Computed values

SiCl4 adsorption complex on clean Pd(111), adsorbed without dissociation, 0.95/nm²
functional: rev-vdW-DF2
remark: at best metastable, as a reacted form is lower in r2SCAN+rVV10
shortest Si-Pd bond length between adsorbate and surface: 2.35 Å